Calculated properties

amorphous SrTiO3, reaction Sr-O + H2 → Sr-H + H-O of one molecule with one Sr-O bond, at one 2.55 Å bond picked for a low transition state, with the attacked Sr bonded to 8 O, and the leaving O to 2 Ti and 2 Sr at angles of 99°, 118° and 155° to the bond, with the molecule beside it, before it reacts; r2SCAN+rVV10 (remark: a learned potential made the glass; other bonds change too); q_Bader(attacked Sr): 1.63 e; Bader effective charge of the departing O atom: -1.28 e; AIM charge on the attacking hydrogen atom from the reactant molecule: -0.06 e; Bader charge q(H) of the transferred atom: 0.02 e